DFT results

formula & symmetry & case & functional & result \\
\hline
In$_{2}$GaP$_{3}$ & I$\bar{4}$m2 & P = 2 GPa & PBEsol & theoretical energy band gap 0.91 eV \\
Mg2ZnN2 & I4/mmm & -3.6% biaxial strain in the (100) plane & TASK & theoretical energy band gap 0.48 eV \\
HfZrSi4C6 & Cm & - & optB88-vdW & theoretical lowest direct band-gap energy E$_{dir}$ 0.510 eV \\
Ge$_{2}$BiAsSe$_{5}$ & Cm & - & r²SCAN & theoretical energy band gap 0.26 eV \\